First-principles data

- CaHf2Pt2 (space group I4/mmm): PET-OMat-S (machine-learned potential) isotropic shear modulus μ (Hill approximation) 34.98 GPa, VRH Young's modulus 94.63 GPa, C11 156.9 GPa, C12 82.36 GPa, C13 85.51 GPa, C33 142.8 GPa